Computed values

a-GaZnO (Ga:Zn = 5:1), O atom (bonded to 3 Ga; to 2 Ga and 1 Zn without the defect; 2.67 Å from the defect) at interstitial H (charge -1; as H on metal; nearest metals Ga at 1.5 Å, Zn at 2.2 Å, Ga at 2.7 Å, Ga at 3.0 Å and Ga at 3.3 Å)
functional: LAK on r2SCAN geometries
remark: such values missed their lab check; a learned potential made the glass; usually not the lowest form at this charge; includes a lasting rearrangement of the glass; the sign means little, as η is near 1
quadrupole coupling C_Q of ¹⁷O: 5.05 MHz

a-InGaO (In:Ga = 1:5), O atom (bonded to 1 In and 2 Ga; 3.41 Å from the defect) at interstitial H (charge -1; as H on metal; nearest metals Ga at 1.6 Å, In at 2.0 Å, In at 3.3 Å, Ga at 3.4 Å and Ga at 3.5 Å)
functional: LAK on r2SCAN geometries
remark: such values missed their lab check; a learned potential made the glass; usually not the lowest form at this charge
quadrupole coupling C_Q of ¹⁷O: 6.01 MHz

a-InGaO (In:Ga = 1:2), O atom (bonded to 2 In and 2 Ga; 3.56 Å from the defect) at an O vacancy (charge +2; the missing O was bonded to 1 In and 2 Ga; nearest metals Ga at 2.1 Å, In at 2.1 Å, Ga at 2.2 Å, Ga at 2.6 Å and Ga at 3.4 Å)
functional: LAK on r2SCAN geometries
remark: such values missed their lab check; a learned potential made the glass
quadrupole coupling C_Q of ¹⁷O: 3.17 MHz

amorphous 2:3:1 indium-gallium-zinc oxide, O atom (neighbours Ga at 1.92 Å (which has 4 O), Ga at 1.95 Å (5 O), In at 2.19 Å (6 O), Zn at 2.39 Å (4 O); 2.42 Å from the defect) at interstitial H (charge -1; as H on metal; nearest metals Zn at 1.7 Å, Ga at 2.0 Å, In at 2.2 Å, In at 2.3 Å and Zn at 2.9 Å)
functional: DFT (r2SCAN)
remark: such values missed their lab check; a learned potential made the glass; usually not the lowest form at this charge
quadrupole coupling C_Q of ¹⁷O: 4.57 MHz
field-gradient asymmetry η: 0.64